Computed values

crystal & symmetry & theory & result \\
\hline
RbZn2NpBr8 & R-3 & r2SCAN+rVV10 shifted to the HSE06 gap & refractive index at long wavelengths 1.81; electronic permittivity 3.26; refractive index at 589 nm 1.84; birefringence at long wavelengths 0.029; birefringence at 589 nm 0.033; Abbe number 35 \\
CaNi$_2$RuO$_6$ & R3 & r2SCAN+U shifted to the HSE06 gap & refractive index at long wavelengths 2.75; electronic permittivity 7.59; refractive index at 589 nm 2.02; birefringence at long wavelengths 0.303; birefringence at 589 nm 1.400; onset of direct absorption at 1 per μm 1.88 eV \\